Calculated properties

HSE06 run on NbNi₂Si₂ [I4/mmm] finished: electronic density of states near the Fermi level (within about 0.4 eV) = 0.336 states/eV per atom
r2SCAN run on HfTi₄C₅ [I4/mmm] finished: electronic density of states near the Fermi level (within about 0.4 eV) = 0.140 states/eV per atom
HSE06 run on B2 YRh finished: electronic density of states near the Fermi level (within about 0.4 eV) = 0.372 states/eV per atom
HSE06 run on Ni [R-3m], neutral H interstitial, 27-atom cell (remark: doubtful: the run may have ended in a false, metastable or unconverged electronic or spin state) finished: electronic density of states near the Fermi level (within about 0.4 eV) = 0.222 states/eV per atom, DOS spin polarization near EF = -22.66 %, cell spin magnetic moment = 23.99 μ_B, maximum site-projected spin moment = 1.110 μ_B
HSE06 run on MgSc₄In₃ [Pmma] finished: electronic density of states near the Fermi level (within about 0.4 eV) = 0.516 states/eV per atom
rev-vdW-DF2 run on Pt₃Sn₂ [Cmcm], substitutional In impurity at the Sn site (InSn) (7-fold site), 1/12 substitution finished: electronic density of states near the Fermi level (within about 0.4 eV) = 0.401 states/eV per atom
TPSS run on VCr₄Ir₅ [P4/mmm], substitutional Co impurity at the Ir site (Co_Ir) (site 3 of 3), x_Co = 20% finished: electronic density of states near the Fermi level (within about 0.4 eV) = 1.066 states/eV per atom
r2SCAN run on ZrGa₂ [Cmmm] finished: electronic density of states near the Fermi level (within about 0.4 eV) = 0.333 states/eV per atom
HSEsol run on Sn2Si4C3Ge3 [P1], neutral Sn-on-Ge antisite (next to 3 Si and 1 Sn), 24-atom cell finished: electronic density of states near the Fermi level (within about 0.4 eV) = 0.165 states/eV per atom
LDA run on Y₂SbTe [R3̄m] finished: electronic density of states near the Fermi level (within about 0.4 eV) = 0.410 states/eV per atom
r2SCAN run on ScZn₂Ga₂ [I4/mmm], substitutional Al impurity at the Ga site (AlGa), 1/10 substitution finished: electronic density of states near the Fermi level (within about 0.4 eV) = 0.239 states/eV per atom
optB88-vdW run on PdSnF₆ [P3̄1c] finished: electronic density of states near the Fermi level (within about 0.4 eV) = 0.619 states/eV per atom